Calculated properties

* orthorhombic YAlC (Cmcm): r2SCAN+D4 enthalpy of formation -0.33 eV atom⁻¹
* MgCdTeSe (R3m): r2SCAN+rVV10 magnetization M 0.00 μB per atom
* Sr2Ca2In2N (I41/amd): DFT-r2SCAN enthalpy of formation -0.71 eV atom⁻¹
* cubic Bi12GeO20 (I23): r2SCAN with spin-orbit coupling spin splitting at the top of the valence band with the r2SCAN meta-GGA 1 meV, conduction-band-edge spin splitting calculated with r²SCAN 179 meV, valley splitting at the valence band maximum (r2SCAN) 0.000 meV
* orthorhombic TiNbAs (Pnma), (001) surface: DFT-r2SCAN vacuum work function 4.18 eV
* tetragonal ordered Hf0.875Zr0.125O2 (I-4m2): r2SCAN0 theoretical Eg (with SOC) 7.38 eV, ρ 10.10 g/cm3, formation energy ΔEcp relative to the most competing phases 42 meV atom⁻¹
* tetragonal W2B (I4/mcm), (001) surface: the study of adsorption in HSE06 (starting from r2SCAN's structures) HSE06-calculated hydrogen adsorption energy ΔE_H -0.94 eV, HSE06-calculated nitrogen adsorption energy ΔE_N -2.32 eV, HSE06 adsorption energy difference ΔE_H* − ΔE_N* 1.39 eV
* tetragonal FeNi2 (I4_1/amd), (116) surface: DFT-r2SCAN E_surf 2.22 J m-2
* hexagonal Mg3Ir2In2 (P6_3/mmc): DFT-r2SCAN atomic volume 18.6 Å³/atom
* hexagonal SrCoOS (P6_3mc): DFT-HSE06 theoretical minimum vertical gap between the valence and conduction bands 3.46 eV
* Sc3CS2 (Immm): DFT-r2SCAN elastic shear modulus 87 GPa, Young's modulus (Y) 210 GPa
* AgCd2GaTe4 (I-42m): r2SCAN+rVV10 elastic shear modulus 15 GPa, Young's modulus (Y) 41 GPa
* trigonal CaBe2P2 (P-3m1): DFT-HSE06 atomic volume 15.9 Å³/atom
* monoclinic La2Cu7Al3 (P2/m): DFT-r2SCAN atomic volume 16.5 Å³/atom
* tetragonal CaCu2Si2 (I4/mmm): RPBE ΔE_H (RPBE) -0.354 eV, adsorption energy of CO calculated with the RPBE functional -0.48 eV, H adsorption energy minus CO adsorption energy (RPBE) 0.12 eV
* triclinic ZnCo3Fe8O16 (P1): DFT-r2SCAN ρ 5.37 g/cm3, formation energy ΔEcp relative to the most competing phases -3 meV atom⁻¹, cohesive energy of the solid 5.10 eV atom⁻¹
* RbMo3Te3 (P63/m): r2SCAN+rVV10 atomic volume 27.6 Å³/atom
* Y4NiRh3 (Pmmm): DFT-r2SCAN elastic shear modulus 36 GPa, Young's modulus (Y) 97 GPa
* Hf3Ge2 (P4/mbm), (211) surface: RPBE ΔE_H (RPBE) -1.15 eV, ΔE_Cl (RPBE) -2.51 eV, RPBE adsorption energy difference E_ads(H) − E_ads(Cl) 1.36 eV
* Cu2SiTeS2 (Cmc21), (110) surface: DFT-r2SCAN E_surf 0.37 J m-2
* TmMnGe (Pnma): DFT-r2SCAN ρ 8.56 g/cm3, formation energy ΔEcp relative to the most competing phases -18 meV atom⁻¹, density of states at the Fermi energy 0.56 per eV per atom
* triclinic Sr16Sc7GaW8O48 (P-1): DFT-HSE06 maximum on-site magnetic moment 0.39 μB, magnetization 0.00 T, energy gain of the FM state over the most stable alternative spin configuration -2 meV per magnetic atom
* tetragonal Ce2O2Te (I4/mmm), (105) surface: DFT-r2SCAN E_surf 0.72 J m-2
* trigonal Nb3TeI3Cl4 (P3m1): DD-r2SCANH with spin-orbit coupling smallest vertical gap relative to the band gap Eg, both from DD-r2SCANH 0.05 eV
* rhombohedral YBiTe3 (R3m): r2SCAN+rVV10 elastic shear modulus 20 GPa, Young's modulus (Y) 48 GPa
* cubic BiNi2O4 (Fd-3m): DFT-r2SCAN enthalpy of formation -1.10 eV atom⁻¹
* cubic Cd3Zn12CoSe16 (I-43m): DFT-r2SCAN (remark: the magnetic order is undecided) magnetization M 0.09 μB per atom
* orthorhombic Cu3PSe2S2 (Pmn2_1): DFT-r2SCAN ρ 4.92 g/cm3, formation energy ΔEcp relative to the most competing phases 19 meV atom⁻¹, cohesive energy of the solid 3.52 eV atom⁻¹
* Ba3YMg4 (P4/mmm), (111) surface: DFT-r2SCAN E_surf 0.55 J m-2
* monoclinic Mg2V2O7 (C2/c): DFT-r2SCAN ρ 2.98 g/cm3, formation energy ΔEcp relative to the most competing phases 9 meV atom⁻¹, cohesive energy of the solid 5.74 eV atom⁻¹ [lab value: Mg2V2O7 (triclinic, P-1): density = 3.26 g/cm³ (from X-ray cell)]
* rhombohedral SrLa3Pt8 (R3m): DFT-r2SCAN enthalpy of formation -1.11 eV atom⁻¹
* orthorhombic Tb2Ni2Al (Cmmm): DFT-r2SCAN B0 89 GPa